Simulation summary

formula; case; functional; remark; result
aqueous cleavage of the Si-O bond of SiF3-OH by OH⁻; 3 additional explicit water molecules, 1 M etchant, associative mechanism; DLPNO-CCSD(T)/CBS//B3LYP-D4 plus ωB97M-V/SMD solvation; "this method missed its lab check; the change with temperature is unreliable"; log10(k_Eyring/s⁻¹) per bond at 80 °C with 1 mol/L etchant 0.8
the reaction C2H5* → CH3CH* + H* on Mo/Si-terminated tetragonal MoSi2(110); -; RPBE//rev-vdW-DF2; -; intrinsic activation energy of the surface step, from the adsorbed reactant 0.60 eV
HfF₄(100) surface with one added formula unit of HfF₄; reaction HfCl2* + F* + SiCl4(g) → HfCl3* + SiFCl3(g) at the added Hf atom (originally bonded to 6 F), cell area 1.52 nm²; rev-vdW-DF2//r2SCAN+rVV10; not checked against measurements; reaction energy of ligand uptake -0.33 eV
reaction Rh(acac)(cod)* + O* → Rh(CH3C(O)CHC(CH2)O)(cod)* + OH* on Rh(211); acac: acetylacetonate, cod: 1,5-cyclooctadiene; RPBE//rev-vdW-DF2; this method puts whole depositions too far uphill; reaction energy E_rxn, non-interacting separate adsorbates -0.72 eV